DFT results

When a zirconium substitutional on yttrium next to hydrogen at an interstitial site in C-type yttrium(III) oxide (charge -1, spin 1/2, on the Y site with 6 O at a mean 2.28 Å, about C1 symmetry, nucleus: O with 1 Zr at 2.18 Å and 3 Y at 2.25 to 2.30 Å, 2.18 Å from the atom with the most spin) is calculated with hybrid DFT (HSE06), the principal ¹⁷O hyperfine value (smallest in size) is -4.31 MHz, the principal ¹⁷O hyperfine value (middle in size) is -4.49 MHz, the principal ¹⁷O hyperfine value (largest in size) is -16.0 MHz and the core-polarization part of the isotropic ¹⁷O hyperfine coupling is 2.11 MHz.

When C on Al's site next to F on O's site in α-Al2O3 [R-3c] (charge +1, spin 1/2, about C1 symmetry, nucleus: O with 1 C at 1.39 Å and 3 Al at 1.97 to 2.19 Å, 1.39 Å from the atom with the most spin) is calculated with hybrid DFT (HSE06), the principal ¹⁷O hyperfine value (smallest in size) is 0.59 MHz, the principal ¹⁷O hyperfine value (middle in size) is -2.26 MHz, the principal ¹⁷O hyperfine value (largest in size) is -42.5 MHz and the core-polarization part of the isotropic ¹⁷O hyperfine coupling is 8.38 MHz.

We ran hybrid DFT (HSE06) on a fluorine substitutional on oxygen next to a silicon substitutional on hafnium in hafnium zirconate [Pc] (polar orthorhombic phase, Hf and Zr in alternate (001) planes, charge 0, spin 1/2, on the O site with 2 Hf and 1 Zr at a mean 2.11 Å, about C1 symmetry, nucleus: O with 1 Si at 1.72 Å, 2 Zr at 2.28 to 2.30 Å and 1 Hf at 2.34 Å, 1.72 Å from the atom with the most spin) (remark: this charge is never the stable one) and found that its principal ¹⁷O hyperfine value (smallest in size) is -51.2 MHz, its principal ¹⁷O hyperfine value (middle in size) is -51.4 MHz, its principal ¹⁷O hyperfine value (largest in size) is -75.1 MHz and its core-polarization part of the isotropic ¹⁷O hyperfine coupling is 5.30 MHz.

When Al on Hf's site next to Y on Hf's site in HfO2 [Pca21] (charge -1, spin 1/2, about C1 symmetry, nucleus: O with 1 Al at 1.90 Å, 1 Hf at 2.29 Å and 1 Y at 2.56 Å, with the most spin) is calculated with hybrid DFT (HSE06) (remark: this charge is never the stable one; the electron may be partly the host's own), the principal ¹⁷O hyperfine value (smallest in size) is 57.1 MHz, the principal ¹⁷O hyperfine value (middle in size) is 57.2 MHz, the principal ¹⁷O hyperfine value (largest in size) is -269 MHz and the core-polarization part of the isotropic ¹⁷O hyperfine coupling is 93.3 MHz.

When N on O's site next to Ti on Zr's site in monoclinic ZrO2 [P21/c] (charge +2, spin 1/2, on the O site with 3 Zr at a mean 2.09 Å, about C1 symmetry, nucleus: O with 1 N at 1.36 Å, 2 Zr at 2.26 to 2.28 Å and 1 Ti at 2.28 Å, 1.36 Å from the atom with the most spin) is calculated with hybrid DFT (HSE06), the principal ¹⁷O hyperfine value (smallest in size) is 6.30 MHz, the principal ¹⁷O hyperfine value (middle in size) is 12.4 MHz, the principal ¹⁷O hyperfine value (largest in size) is -53.9 MHz and the core-polarization part of the isotropic ¹⁷O hyperfine coupling is 16.4 MHz.

When a zirconium substitutional on silicon next to copper at an interstitial site in low quartz (silicon dioxide) (charge 0, spin 1/2, about C1 symmetry, nucleus: O with 1 Si at 1.59 Å and 1 Zr at 2.00 Å, 2.44 Å from the atom with the most spin) is calculated with hybrid DFT (HSE06) (remark: this charge is never the stable one), the principal ¹⁷O hyperfine value (smallest in size) is -28.5 MHz, the principal ¹⁷O hyperfine value (middle in size) is -29.1 MHz, the principal ¹⁷O hyperfine value (largest in size) is -74.5 MHz and the core-polarization part of the isotropic ¹⁷O hyperfine coupling is 12.0 MHz.

We ran hybrid DFT (HSE06) on a selenium substitutional on oxygen in bixbyite indium sesquioxide (charge +1, spin 1/2, about C1 symmetry, nucleus: O with 4 In at 2.13 to 2.27 Å, 3.19 Å from the atom with the most spin) (remark: this charge is never the stable one) and found that its principal ¹⁷O hyperfine value (smallest in size) is -14.5 MHz, its principal ¹⁷O hyperfine value (middle in size) is -15.0 MHz, its principal ¹⁷O hyperfine value (largest in size) is -41.3 MHz and its core-polarization part of the isotropic ¹⁷O hyperfine coupling is 7.24 MHz.

When a chromium substitutional on titanium in anatase titania [I4<sub>1</sub>/amd] (charge 0, spin 1, about C2v symmetry, nucleus: O with 2 Ti at 1.88 to 1.89 Å and 1 Cr at 2.06 Å, 2.06 Å from the atom with the most spin) is calculated with hybrid DFT (HSE06), the principal ¹⁷O hyperfine value (smallest in size) is 1.16 MHz, the principal ¹⁷O hyperfine value (middle in size) is 3.41 MHz, the principal ¹⁷O hyperfine value (largest in size) is -3.45 MHz and the core-polarization part of the isotropic ¹⁷O hyperfine coupling is -0.05 MHz.

When a lithium substitutional on gallium next to a tin substitutional on gallium in monoclinic gallia (charge 0, spin 1/2, on the Ga site with 6 O at a mean 2.00 Å and the Ga site with 6 O at a mean 2.00 Å, about C1 symmetry, nucleus: O with 2 Ga at 1.80 Å and 1 Li at 1.97 Å, 2.91 Å from the atom with the most spin) is calculated with hybrid DFT (HSE06), the principal ¹⁷O hyperfine value (smallest in size) is -2.75 MHz, the principal ¹⁷O hyperfine value (middle in size) is -2.96 MHz, the principal ¹⁷O hyperfine value (largest in size) is -20.8 MHz and the core-polarization part of the isotropic ¹⁷O hyperfine coupling is 4.77 MHz.

When a nickel substitutional on hafnium in hafnon (hafnium orthosilicate) (charge -1, spin 3/2, about Cs symmetry, nucleus: O with 1 Si at 1.62 Å, 1 Ni at 1.99 Å and 1 Hf at 2.20 Å, 1.99 Å from the atom with the most spin) is calculated with hybrid DFT (HSE06), the principal ¹⁷O hyperfine value (smallest in size) is -20.8 MHz, the principal ¹⁷O hyperfine value (middle in size) is -21.1 MHz, the principal ¹⁷O hyperfine value (largest in size) is -36.3 MHz and the core-polarization part of the isotropic ¹⁷O hyperfine coupling is 3.32 MHz.

When a zinc substitutional on germanium in argutite (germanium oxide) (charge 0, spin 1, about Cs symmetry, nucleus: O with 2 Ge at 1.83 Å and 1 Zn at 1.98 Å, 2.81 Å from the atom with the most spin, mean of 2 alike) is calculated with hybrid DFT (HSE06), the principal ¹⁷O hyperfine value (smallest in size) is -3.23 MHz, the principal ¹⁷O hyperfine value (middle in size) is -4.71 MHz, the principal ¹⁷O hyperfine value (largest in size) is -20.3 MHz and the core-polarization part of the isotropic ¹⁷O hyperfine coupling is 4.99 MHz.

We ran hybrid DFT (HSE06) on Au on Mg's site in MgO [Fm-3m] (charge 0, spin 1/2, about D4h symmetry, nucleus: O with 5 Mg at 2.04 to 2.15 Å and 1 Au at 2.19 Å, 2.19 Å from the atom with the most spin, mean of 4 alike) and found that its principal ¹⁷O hyperfine value (smallest in size) is -37.5 MHz, its principal ¹⁷O hyperfine value (middle in size) is -37.6 MHz, its principal ¹⁷O hyperfine value (largest in size) is -97.6 MHz and its core-polarization part of the isotropic ¹⁷O hyperfine coupling is 16.1 MHz.

When a cobalt substitutional on lanthanum in A-type lanthanum(III) oxide (charge +3, spin 5/2, about Cs symmetry, nucleus: O with 1 Co at 1.83 Å and 3 La at 2.40 to 2.44 Å, 1.83 Å from the atom with the most spin) is calculated with hybrid DFT (HSE06) (remark: a lower, rearranged state exists), the principal ¹⁷O hyperfine value (smallest in size) is -8.64 MHz, the principal ¹⁷O hyperfine value (middle in size) is -8.70 MHz, the principal ¹⁷O hyperfine value (largest in size) is -23.8 MHz and the core-polarization part of the isotropic ¹⁷O hyperfine coupling is 9.95 MHz.

When a tantalum substitutional on tin next to a zinc substitutional on tin in tetragonal rutile stannic oxide (charge 0, spin 1/2, about Cs symmetry, nucleus: O with 2 Sn at 2.14 to 2.17 Å and 1 Zn at 2.27 Å, with the most spin) is calculated with hybrid DFT (HSE06), the principal ¹⁷O hyperfine value (smallest in size) is 81.2 MHz, the principal ¹⁷O hyperfine value (middle in size) is 83.4 MHz, the principal ¹⁷O hyperfine value (largest in size) is -318 MHz and the core-polarization part of the isotropic ¹⁷O hyperfine coupling is 115 MHz.